Within r²SCAN, a bromine atom occupying a chlorine lattice site in elpasolite Cs2NaLaCl6 in No. 225 (on 1 of 18 sublattice sites) is found to have a lattice constant a of 11.02 Å, a mean distance from the doped site to its 2 nearest neighbours of 2.883 Å and a change in volume per atom of 0.964 %.
Within r²SCAN, Cd3Zn3SSe5 in No. 156 is found to have a lattice constant a of 4.119 Å and a lattice constant c of 20.56 Å.